Crystal	Space group	Case	Theory	Remark	Result
CaSiO$_3$-walstromite	-	tantalum substituting for calcium (site 2 of 3), substituted fraction x = 1/6	r2SCAN	doubtful: the result may have an error that comes from the set-up or the analysis	mean distance from the doped site to its 8 nearest neighbours 2.510 Å
MgSc$_6$In	P4/mmm	tantalum substituting for scandium (next to 2 In, 2 Mg and 8 Sc), substituted fraction x = 1/24	r2SCAN+SOC	-	substitution energy 0.74 eV
Ti$_2$CrMoC$_4$	P$\bar{1}$	-	r2SCAN+rVV10	-	density of states within about 0.4 eV of the Fermi level 0.281 states/eV per atom; largest spin moment on one atom 1.944 μB
SrPbBaBN$_3$	I4/mmm	-	r2SCAN	-	mean electron mass 0.30 m_e
KZnSb	P$\bar{6}$m2	aluminum substituting for zinc, substituted fraction x = 1/8	r2SCAN+D3(BJ)	doubtful: the moment doesn't fit the electron count, so bands are partly filled on this k-mesh	net spin moment of the cell 0.778 μB; largest spin moment on one atom 0.135 μB
NaAgO	Cmme	neutral sodium vacancy, relative to the pure elements, supercell of 24 atoms	vdW-DF3-opt2	-	defect formation energy 2.63 eV
In$_4$AlP$_2$As$_3$	Cm	(010) facet, film thickness 6.3 Å	LDA	-	ionization energy 5.31 eV
Rb$_2$NiBr$_4$Cl$_2$	I4/mmm	-	PBEsol	-	elastic constant C33 22.59 GPa; elastic constant C44 8.78 GPa; Poisson's ratio (Hill average) 0.290; longitudinal speed of sound in a polycrystal 2.382 km/s; transverse speed of sound in a polycrystal 1.295 km/s; elastic Debye temperature 141.9 K
BaCuSi	P4/nmm	-	HSE12+SOC	-	calculated band gap 0.00 eV
HgZn$_2$Se$_2$Te	P3m1	neutral tellurium vacancy, relative to the pure elements, supercell of 24 atoms	PBEsol	-	defect formation energy 1.68 eV
KCu$_2$NbSe$_4$	Pm	cadmium substituting for copper (site 2 of 2), substituted fraction x = 1/8	r2SCAN	-	net spin moment of the cell 1 μB; largest spin moment on one atom 0.445 μB
NiNbO$_4$	I4$_1$md	(110) facet, film thickness 9.3 Å	HSE06	doubtful: it includes the strain energy of another functional's geometry	surface energy 0.72 J/m2
TiSn4S5Se5	-	neutral Se vacancy (site 1 of 5) in a sheet, 30-atom cell	LDA	-	electron affinity 5.46 eV
NbW$_2$S$_3$Se$_3$	P3m1	antimony substituting for niobium, substituted fraction x = 1/4	PET-OMat-S (machine-learned potential)	doubtful: it includes the strain energy of another functional's geometry	substitution energy 4.42 eV
ordered Zr$_{1.5}$Ti$_{0.5}$B	Cm	-	r2SCAN	-	bulk modulus 132 GPa
Li3HTeO4	P21/m	neutral Li-on-Te antisite, 36-atom cell	r2SCAN	-	net spin moment of the cell 3 μB; largest spin moment on one atom 0.858 μB